Q: What does OFR2 give for tetragonal LiZn2AlSe4 (I-4, no. 82)?
A: The cell volume per atom is 22.3 Å³ per atom.

Q: What does hybrid DFT (HSE06) give for tetragonal In4AlSb5 (I-4, no. 82)?
A: The conduction-band effective mass is 0.04 m0.

Task: estimate the BLYP+D3(BJ) result for rhombohedral BiAsSe3 (R3m, no. 160) (pressure: 2 GPa).
Answer: cell volume per atom 24.7 Å³ per atom

Task: estimate the HISS+SOC result for tetragonal Mg2BeZnSe4 (I-42m, no. 121).
Answer: lowest ω_opt(Γ) (< 0 if imaginary) 88.34 cm-1

Task: estimate the TM result for MgFeO4 (Pnc2) (on the lattice of MgRuO4).
Answer: theoretical electronic band gap 0.00 eV

Task: estimate the DFT (r2SCAN) result for hexagonal CaCd5 (P6/mmm, no. 191) (same cell size and shape as CaAu5).
Answer: avg. NN distance r_NN 2.857 Å and first-shell ⟨d⟩ at the Cd site 2.809 Å

Task: estimate the DFT-PBEsol result for Mo2Se3Te (P-6m2) (remark: doubtful: it includes the strain energy of another functional's geometry).
Answer: formation enthalpy -0.51 eV atom⁻¹

Task: estimate the hybrid DFT (HSE06) result for trigonal Ti5TaN6 (P-3m1, no. 164).
Answer: density of states within about 0.4 eV of the Fermi energy 0.342 states/eV per atom